DFT results

GGA-PBEsol predicts that Zn4S3Se (P3m1) has a shear modulus (Hill average) of 32.36 GPa, a Young's modulus (Hill average) of 84.80 GPa, an elastic constant C11 of 119.9 GPa, an elastic constant C12 of 56.25 GPa and an elastic constant C13 of 43.86 GPa.